First-principles data

Crystal	System	Method	Remark	Result
aqueous cleavage of the Si-C bond of SiF3-C≡CH (a cluster model of a low-k film, as made or after a plasma) by OH⁻	plus 3 explicit H2O, etchant conc. 1 M, proceeding associatively	r2SCAN-D4/SMD//B3LYP-D4	this method missed its lab check; no saddle was found, so a constrained structure stands in for it	ΔG_TS1 referenced to the separate reactants (Si–O bond making and H transfer, T = 25 °C) 31.8 kJ mol⁻¹
breaking of the Si-Sn bond in a cluster model of SiGeSn, SiH2(OH)-SnH3, on reaction with HF2⁻ in the aqueous phase	plus 3 explicit H2O, etchant conc. 1 M, proceeding associatively	DLPNO-CCSD(T)/CBS//B3LYP-D4 plus ωB97M-V/SMD solvation	this method missed its lab check; no saddle was found, so a constrained structure stands in for it	ΔG_TS1 relative to the sum of the isolated reactants (Si–F bond making, T = 25 °C) 46.6 kJ mol⁻¹